Calculated properties

LC-ωPBE-D3(BJ)/SMD//B3LYP-D4 predicts that water attack facilitated by H₃PO₄(aq) on the SiN_x model cluster Si(OH)₃-NHSiH₃ with rupture of the Si–N bond (3 further explicit waters, etchant at 1 mol/L, associative path) (remark: this method missed its lab check; in ωB97M-V/SMD it lies below a neighboring minimum, so is no barrier from that side) has a Gibbs free energy of the second transition state (H transfer) relative to the separated reactants at 25 °C of 18.8 kJ mol⁻¹.
ωB97M-V/C-PCM//B3LYP-D4 gives the wet-etch step in which aqueous HF₂⁻ breaks the Si-H bond in silicon native oxide (modeled as the cluster Si(OSiH₃)₃-H) (3 further explicit waters, etchant at 1 mol/L, associative path) (remark: this method missed its lab check; in ωB97M-V/SMD it lies below a neighboring minimum, so is no barrier from that side) a free energy of the second transition state (Si–O bond breaking) relative to the isolated reactants at 25 °C of 64.7 kJ mol⁻¹.
ωB97M-V/SMD//B3LYP-D4 predicts that the aqueous cleavage of the Si-O bond of Si(OH)2(O⁻)-OSiH3 (a cluster model of SiO2 in an alkali) by water (helped by H3PO4) (3 further explicit waters, etchant at 1 mol/L, associative path) (remark: this method missed its lab check; in ωB97M-V/SMD it lies below a neighboring minimum, so is no barrier from that side) has a Gibbs free energy of the second transition state (H transfer) relative to the separated reactants at 25 °C of -8.6 kJ mol⁻¹ and a Gibbs free energy change at 25 °C from the isolated reactants to the third transition state (transfer of hydrogen) of -4.6 kJ mol⁻¹.
LC-ωPBE-D3(BJ)/SMD//B3LYP-D4 predicts that the aqueous cleavage of the Si-N bond of Si(OH)F2-NHSiH3 (a cluster model of silicon nitride) by HF with H3O⁺ (3 further explicit waters, etchant at 1 mol/L, its parts already together, associative path) (remark: this method missed its lab check; in ωB97M-V/SMD it lies below a neighboring minimum, so is no barrier from that side) has a free energy at 25 °C of the second activated complex (2 hydrogen transfers) relative to the sum of the individual reactant free energies of 19.2 kJ mol⁻¹.
PBE0-D3(BJ)/SMD//B3LYP-D4 predicts that aqueous Ge–Si hydrolysis (cluster: Ge(SiH₃)(OH)₂-SiH₃, model for: SiGe, reagent: H2O, assisting species: NH₃) (3 further explicit waters, etchant at 1 mol/L, associative path) (remark: this method missed its lab check; the vibrations don't confirm a saddle) has a free energy of the second transition state (Ge–Si bond breaking) relative to the isolated reactants at 25 °C of 103.3 kJ mol⁻¹.
PBE0-D3(BJ)/SMD//B3LYP-D4 gives the aqueous cleavage of the Si-C bond of Si(OH)3-CH2SiH3 (a cluster model of SiC or SiCO) by HF with H3O⁺ (3 further explicit waters, etchant at 1 mol/L, its parts already together, dissociative path) (remark: this method missed its lab check; no saddle was found, so a constrained structure stands in for it) a Gibbs energy of the second transition state relative to the separated reactants (Si-C breaks, 25 °C) of 137.8 kJ/mol.
ωB97M-V/SMD//B3LYP-D4 predicts that the aqueous SiH₃-Br + F⁻ reaction (Si–Br scission) (3 further explicit waters, etchant at 1 mol/L, associative path) (remark: this method missed its lab check; no saddle was found, so a constrained structure stands in for it) has a free energy of the second transition state (Si–Br bond breaking) relative to the isolated reactants at 25 °C of -24.3 kJ mol⁻¹.
ωB97M-V/SMD//B3LYP-D4 predicts that HF₂⁻-induced Si–O bond scission in Si(CH₃)₃–OSiH₃ (low-k OSG cluster model) in aqueous solution (3 further explicit waters, etchant at 1 mol/L, associative path) (remark: this method missed its lab check; in ωB97M-V/SMD it lies below a neighboring minimum, so is no barrier from that side) has a G_rel of transition state 2 (H transfer and Si–O bond rupture, 25 °C, zero at the isolated reactants) of 72.3 kJ mol⁻¹.